At the TASK level, Mg$_2$YPO$_6$ (R3) shows a calculated smallest direct gap of 6.632 eV.

At the PBEsol level, MnSn$_2$ (manganese distannide) (I4/mcm) (spin-parallel state) shows a lattice constant a of 6.496 Å, a lattice constant c of 5.320 Å, a density of 8.650 g/cm³ and a mean distance to the nearest neighbour of 2.732 Å. Experiment gives MnSn2 (CuAl2 (C16) type, I4/mcm) a = 6.659 Å (X-ray diffraction).

According to WC, PbGeSi$_4$N$_8$ (Pm) (remark: doubtful) has a hole mass (harmonic mean over directions) of 1.834 m_e.

According to r2SCAN, Zr$_2$TaNbGe$_2$ (Immm) (-1.2% isotropic strain within the (001) plane) has an energy relative to the unstrained cell of 5.771 meV/atom and a mean in-plane stress, positive in tension of -4.202 GPa.

According to LDA, B$_2$S$_2$O$_9$ (C2) (+1.5% isotropic strain within the (001) plane) has a calculated smallest direct gap of 7.239 eV.

At the HISS+SOC level, GeH$_3$F$_2$NOS (P$\bar{1}$) (under 0.5 GPa) shows a calculated band gap of 7.75 eV.

At the r2SCAN level, Mg$_4$NiPtS$_8$ (C2/m) (-0.8% uniaxial deformation along [100]) shows a longest distance from S to its first shell of neighbours of 2.580 Å and a mean transverse strain of 0.288 %.

According to rSCAN, Hg4SSe2Te (I-42m) (remark: doubtful: it includes the strain energy of another functional's geometry) has an energy of formation of -0.22 eV per atom.

At the LDA level, C$_{16}$H$_{12}$N$_8$Se$_2$ (P$\bar{1}$) (under 1.5 GPa) shows a hole mass (harmonic mean over directions) of 2.798 m_e.

According to revTPSS, Zn2Sb2O7 (C2/m) (+2.4% uniaxial strain along [001], other dimensions held) has a calculated band gap of 1.80 eV.

According to HSE03, a sheet of CuCl2 (+2.4% uniaxial strain in its plane, at right angles to a shortest lattice vector) has a largest spin moment on one atom of 0.617 μB.

At the MACE-MPA-0 (machine-learned potential) level, Co$_3$IrNi$_4$ (P4/mmm) shows a bulk modulus of 237 GPa.